- AlN(0001) with a 3:4 ratio of adsorbed F to top-layer Al, surface Al atom (bonded to 3 N, and to C of the adsorbate; 1.6 Å below the adsorbate-free surface's top heavy atom) beside reacted InMe3 (split into C2H6In (on Al and F) and CH3 (on Al)), adsorbed at an areal density of 1.00/nm²: HSE06 ΔSCF on r²SCAN+rVV10 geometries (remark: its lab check passed, but had no case like this; the slab has an unscreened polarization field; the slab's own field lowers the top's lines by roughly 0.55 eV against the substrate's; other products may be lower) core-level Al 2p3/2 binding-energy shift (relative to the substrate's own line) -0.91 eV